First-principles data

With r²SCAN, we obtain for Ti$_2$Mo$_3$S$_{10}$ [#8] (remark: the magnetic order is undecided) a maximum local magnetic moment of 0.20 Bohr magnetons, a magnetisation μ$_{0M}$ of 0.05 T, a magnitude of the spin polarization at the Fermi level of 24 % and an energy gain of the FM state over the most stable alternative spin configuration of -1 meV per magnetic atom.
Calculations on GdCoOsH$_6$ [#160] with r²SCAN yield a maximum local magnetic moment of 6.92 Bohr magnetons, a magnetisation μ$_{0M}$ of 0.00 T and an energy gain of the FM state over the most stable alternative spin configuration of -3.7 meV per magnetic atom.
With r2SCAN+U, we obtain for Cs$_2$MgMnCl$_6$ [#225] a maximum local magnetic moment of 4.53 Bohr magnetons, a magnetisation μ$_{0M}$ of 0.00 T and an energy gain of the FM state over the most stable alternative spin configuration of -2 meV per magnetic atom.
With r²SCAN, we obtain for NiSi$_5$P$_3$ [#22] a maximum local magnetic moment of 0.37 Bohr magnetons, a magnetisation μ$_{0M}$ of 0.00 T, a magnitude of the spin polarization at the Fermi level of 0.0 % and an energy gain of the FM state over the most stable alternative spin configuration of -10 meV per magnetic atom.